Experimentally, Zn2SiO4 (rhombohedral, R-3) has a size of the birefringence of 0.02. Experimentally, Zn2SiO4 (willemite) has a refractive index of 1.691 (natural mineral). With DFT (PBEsol), we obtain for Zn₂SiO₄ (zinc silicate) in P3̄m1 an average ε∞ of 3.751, a direction-averaged n(0) of 1.937 and a birefringence (ne − no) of 0.041.
With HSE06 hybrid DFT, we obtain for BaInN in P4/nmm a density of states N(E) averaged over approximately EF ± 0.4 eV of 0.177 states/eV per atom.
With TASK, we obtain for CaSrGe in F-43m (remark: doubtful) a mh* (harmonic average over directions) of 0.807 mₑ.
Calculations on SrCu₂Al₃ in P6/mmm (using the SrAg₂Al₃ cell parameters) with r2SCAN meta-GGA yield a ρ(300 K) of 15.6 μΩ cm.
With HSE06 hybrid DFT, we obtain for Zr4Si3Ge5 in Cm a transverse elastic wave velocity in the polycrystal of 3.796 km s⁻¹ and a Debye temperature ΘD from the average sound velocity of 480.9 K.
With DD-RSH-CAM, we obtain for Sb₂SiO₅ in Cmc2₁ a computed smallest valence-to-conduction band gap at the same k-point of 4.791 eV.
With DFT (PBEsol), we obtain for Al₂S₃ (aluminium sulfide) in C2/m (remark: without LO-TO splitting) a highest phonon wavenumber at q = 0 (without LO–TO splitting) of 474 1/cm.
Calculations on SrIn2O4 in Pnma (-2% biaxial strain in the (010) plane) with r2SCAN+D3(BJ) yield an average ε∞ of 4.173 and a direction-averaged n(0) of 2.043.